Calculated properties

We ran PBE on TaNbSi$_4$ (space group Pmma, #51) and found that its volume per atom is 15.2 Å³/atom.
When AlIn2GaO6 (space group P-6m2) is calculated with MACE-MPA-0 (machine-learned potential) (remark: without LO-TO splitting), the maximum zone-center phonon frequency (no LO-TO splitting) is 685 cm⁻¹.
When AgLiO (space group F$\bar{4}$3m, #216) is calculated with HSE06, the theoretical lowest direct bandgap is 0.175 eV.
We ran PBE on Pb$_6$SSe$_5$ (space group C2/m, #12) (pressure: 1 GPa) and found that its unit-cell parameter a is 7.523 Å, its length of lattice vector b is 13.03 Å, its lattice parameter c is 7.524 Å, its ρ is 7.975 g cm⁻³, its mean nearest-neighbour (NN) spacing is 3.039 Å and its shortest S–neighbor distance in the first coordination shell is 3.017 Å.
We ran PBE+D2 on Na$_2$HCl (space group R$\bar{3}$m, #166) (+1% biaxial strain parallel to (0001)) and found that its ΔE vs. the undeformed cell is 0.567 meV per atom and its half-trace of the in-plane stress tensor (compression negative) is 0.501 GPa.
We ran PET-OMat-S (machine-learned potential) on Mo$_3$W$_4$N$_7$ (space group P3m1, #156) and found that its bulk modulus is 352 GPa.
We ran AM05 on Ge2SiN4 (space group Pm) (+3.6% shear strain between [001] and [010]) and found that its theoretical lowest direct bandgap is 2.936 eV.
We ran Tersoff (force field) on Ge$_3$Si$_5$ (space group Cmm2, #35) (uniaxial [010] strain of -0.8%) (remark: without LO-TO splitting) and found that its maximum zone-center phonon frequency (no LO-TO splitting) is 516 cm⁻¹.
We ran r²SCAN on Cs2SeBr6 (space group Fm-3m) and found that its theoretical lowest direct bandgap is 2.364 eV.
When CuIn2SnO6 (space group P-6m2) (+1% biaxial strain in the (0001) plane, other dimensions held) is calculated with r²SCAN, the net spin moment is 0.12 Bohr magnetons per atom.
We ran PBE on AlScN$_2$ (space group P4/mmm, #123) and found that its E$_f$ is -1.61 eV atom⁻¹.
We ran LDA on GeSSe (space group P3m1, #156) and found that its bulk modulus is 45 GPa.
We ran r²SCAN on NiBi2SnO6 (space group R3) and found that its largest atomic spin magnetic moment is 1.672 Bohr magnetons.
When antimony(III) telluride (space group R$\bar{3}$m, #166) (+1% biaxial strain parallel to (0001)) is calculated with PET-MAD-S 1.6+D3(BJ) (machine-learned potential), the ΔE vs. the undeformed cell is 1.170 meV per atom and the half-trace of the in-plane stress tensor (compression negative) is 0.560 GPa.
When ZnMgSSe (space group P3m1, #156) is calculated with r²SCAN, the m$_h$* (harmonic average over directions) is 0.503 m_e.
When TiVSi2 (space group Pmm2) (+2.4% biaxial strain in the (010) plane) is calculated with PBEsol, the theoretical band gap is 0.00 eV.